Simulation summary

a film of TmAu(100) on Mo(100) was studied in r²SCAN+rVV10, where its interfacial work of separation equals 3.45 J/m^2, its smallest cross-interface atomic separation equals 2.85 Å and its contact potential difference Φ(TmAu) − Φ(Mo) equals -0.28 eV.
Within r²SCAN+rVV10, a film of tetragonal YSi₂(001) on Sb₂Se₃(100) (remark: this method failed a lab check: work of separation) is found to have an interfacial work of separation of 0.65 J/m^2.
Within DFT-r2SCAN, ErH₂/CdTe(001) is found to have a specific interfacial energy of -0.12 J/m^2.
crystalline NbPt on top of a-HfO₂ was studied in DFT-r2SCAN (remark: a learned potential made the glass; this method failed its lab check), where its effective work function of the metal on the dielectric equals 4.217 eV.
a film of a-Zr₀.₈Hf₀.₂O₂ on 4H-SiC was studied in r²SCAN with hybrid band edges (remark: a learned potential made the glass; this method failed a lab check: barrier for electrons), where its conduction-edge offset (Zr₀.₈Hf₀.₂O₂ relative to 4H-SiC) equals 0.333 eV.
a film of V₅Si₃(100) on ZrN(100) was studied in r²SCAN+rVV10, where its interfacial work of separation equals 4.82 J/m^2, its smallest cross-interface atomic separation equals 2.00 Å and its contact potential difference Φ(V₅Si₃) − Φ(ZrN) equals 1.66 eV.
Within DFT-HSE06, C49-TiSi₂(021)/Si(110):F_i (interface site) (sheet concentration of 1.19×10¹⁴ atoms/cm²) (remark: another sort of site lies lower; the contact is strongly strained; an idealized interface; the same calculation in r2SCAN failed its lab check) is found to have an interstitial energy in the silicon interior with respect to the main interface site of 2.36 eV, an energy at an interstitial site in the interface with respect to the main interfacial site of 0.00 eV and an interstitial impurity energy in bulk C49-TiSi₂ relative to the main interface site of 3.72 eV.
C2/c ZrMo2O8(001) on Cmc21 Sr2Nb2O7(010) was studied in r²SCAN+rVV10 with HSE06 band edges, where its valence band offset Ev(ZrMo₂O₈) − Ev(Sr₂Nb₂O₇) equals -0.59 eV and its conduction band offset Ec(ZrMo₂O₈) − Ec(Sr₂Nb₂O₇) equals -0.31 eV.
Within r²SCAN+rVV10 with HSE06 band edges, a GaS(0001)/UO₂F₂(0001) stack is found to have a valence band offset Ev(GaS) − Ev(UO₂F₂) of 3.17 eV and a conduction band offset Ec(GaS) − Ec(UO₂F₂) of 1.14 eV.
Within r²SCAN+rVV10, bilayer IrTe2 (remark: this method failed a lab check: work of separation) is found to have a work of adhesion of 0.817 J/m^2.
Within HSE06 with r²SCAN's spin-orbit shift, monolayer MoSSe stacked on monolayer PtTeS is found to have a theoretical energy gap of PtTeS of 1.230 eV and a theoretical energy gap of MoSSe of 1.938 eV.
Within DFT-r2SCAN, interstitial H at the In₀.₅Ga₀.₅P/GaAs(001) interface (sheet concentration of 1.56×10¹⁴ atoms/cm²) is found to have an E(solute at interface) − E(solute in bulk GaAs) of -0.21 eV, an E(solute at interface) − E(solute in bulk In₀.₅Ga₀.₅P) of 0.05 eV, a partition energy E_part (in In₀.₅Ga₀.₅P − in GaAs) of -0.26 eV and a change in band lineup (In₀.₅Ga₀.₅P minus GaAs) of 0.02 eV.